compound  case  method  remark  result
O at a subsurface interstitial site of Rh(100)  energetically most favourable site up to 2.15 Å into the slab, at 1.7 O atoms per square nanometre  BEEF-vdW on rescaled rev-vdW-DF2 geometries  the same calculation in rev-vdW-DF2 missed its lab check on pure metals  ΔE_abs of O vs. gas-phase H2O − H2 (negative = exothermic) 2.65 eV; energy difference ΔE with respect to O at the surface adsorption site 2.20 eV
β-Si3N4(0001) with 6.0 NH2 and 6.0 NH per nm²  band of the antisymmetric Mo-C stretch of C bonded to Mo and O (3 modes per cell) at the reacting site after the step Mo(CO)6 → Mo(CO)5* + CO, 1.5 nm² cell  rev-vdW-DF2  such values missed their lab check in r2SCAN+rVV10; the product may have lower forms; less sure, as it couples to atoms that were held  intensity-weighted harmonic frequency ΣI_iω_i/ΣI_i 390 1/cm
amorphous In-Ga-Zn oxide (In:Ga:Zn = 1:1:2)  O atom (neighbours Zn at 1.96 Å (which has 3 O), Ga at 2.03 Å (3 O), In at 2.13 Å (5 O), Zn at 2.19 Å (4 O); 2.96 Å from the defect) at an O vacancy (charge 0; the missing O was bonded to 2 In, 1 Ga and 1 Zn; nearest metals Ga at 1.6 Å, In at 1.9 Å, Zn at 2.3 Å, In at 2.7 Å and Ga at 3.0 Å)  LAK with a full core hole on r2SCAN geometries  such values missed their lab check; a learned potential made the glass; includes a lasting rearrangement of the glass  O K-edge XANES onset shift (same atom, with defect minus without) -0.42 eV; O K-edge XAS spectral centroid relative to that of the same atom in the absence of the defect -0.26 eV
amorphous SiO2 with a free OH density of 1.4 nm⁻²  etch step (*O)2SiF2 + Cl2(g) → (*O)SiClF2 + *OCl (Cl2 breaking the Si-O back bond; once the site has reacted with 1 HF), at the Si atom initially bonded to two F (1.58, 1.58 Å) and two O (1.59, 1.61 Å), 1.61 Å bond cleaved, 1.45 nm² surface cell  r2SCAN+rVV10  one patch of a glass that a learned potential made; one site of one small amorphous model; the surface is metastable, as it has a lower form  change in zero-point energy upon adsorption, before reaction 0.02 eV
bare Si(100), with buckled dimers (p(2×2))  one impact of a neutral 75 eV Ar atom, incident along the normal, aimed at a point 0.1 Å from the middle of the widest gap between the top atoms, on a line that passes 2.00 Å from Si 1.4 Å below the top and 0.10 Å from Si 2.7 Å below the top, slab at 0 K, at the moment of the greatest force on the projectile  r2SCAN  not checked against measurements; one trajectory, not a mean  potential energy referenced to the undisturbed surface and a distant projectile 34.15 eV
4H-silicon carbide  titanium–vacancy defect pair (TiSi–VSi), Si h site and Si k site, spin polarization 2 μB at q=0, 3 μB at q=-1, metastable atomic arrangement at q=0  HISS  the same atoms are lower as another defect; may be a broken-symmetry spin state; the spin is unsure; the pair isn't bound at some charges; this method missed its lab check  E(1-/0) - E_VBM 1.44 eV; E_CBM - E(1-/0) 2.24 eV
sphalerite-type cadmium telluride  silver–hydrogen defect pair (Ag_Cd–H_i), charge 0, atom: Te with 1 Ag at 2.72 Å and 3 Cd at 2.81 to 2.82 Å, 2.7 Å from the defect  r2SCAN  -  ground-state partial charge on tellurium from Bader analysis -0.53 e; defect-induced change in the Bader charge on tellurium 0.07 e
a-GaZnO (Ga:Zn = 2:1)  O atom (bonded to 2 Ga and 1 Zn at 1.83 to 1.98 Å) (the lower in coupling of 2 such), quenched structure 8, no defects  HSE06 on r2SCAN geometries  such values missed their lab check; a learned potential made the glass; the sign means little, as η is near 1  C_Q (e²qQ/h) of ¹⁷O -5.85 MHz
surface reaction Si2Cl6* → SiCl2SiCl3* + Cl* on silicon-terminated CoSi2(111) precovered with 1.8 PF3/nm²  cell cross-section 1.12 nm^2  rev-vdW-DF2  -  Si-Cl separation at the saddle point for the dissociating bond 2.32 Å; magnitude of the imaginary vibrational wavenumber at the saddle point, slab kept rigid 137 1/cm; net Bader charge of the adsorbate at the transition state -0.23 e; zero-point energy contribution to the forward activation barrier -0.03 eV
the reaction Ir(CH2CHCH2)3* → Ir(CH2CHCH2)2(CH2CHCH)* + H* on Ir(211) precovered with 7.7 NH per nm²  1.82 nm² cell  rev-vdW-DF2  this method missed its lab check on clean surfaces' barriers; the layer rearranges into a higher form than its reference, and a lower one may exist  Ea from the adsorbed reactant 0.24 eV; transition-state energy relative to the gas-phase reactant -1.62 eV; change in transition-state energy from the clean surface, with both energies relative to the gas 3.73 eV
freestanding (101)-oriented HfO2 thin film 8 cation layers thick, cut from the ferroelectric orthorhombic Pca2_1 phase  polar c axis, 36 Å² surface cell with 3 H2O adsorbed per face and 1 H⁺ moved from the P+ face to the P− face  LDA on r2SCAN+rVV10 geometries  not checked against measurements; the bare film is only metastable  total adsorption energy E_ads of H2O per cell, referenced to the clean film (negative = exothermic) -12.025 eV
Cl loss from SiCl2* to give SiCl* and Cl* on the Si-terminated (110) facet of Mo3Si already carrying 14.8 F adatoms per nm²  cell cross-section 1.35 nm^2  harmonic transition-state theory on r2SCAN+rVV10//rev-vdW-DF2  the same calculation in rev-vdW-DF2 missed its lab check on clean surfaces' barriers; the surface itself rearranges; the layer rearranges into a higher form than its reference, and a lower one may exist; the layer has a lower arrangement that the search missed; the barrier may be too high, as the path starts above the reactants' lowest state; counts from the reactant's rearranged layer; the top may be too high, as its layer is in a higher form than the reactant's; may include a further rebuilding of the surface; only an estimate, as no saddle converged  log10 of the site-normalized backward rate constant in s⁻¹ at unit coverages, 300 °C 4.0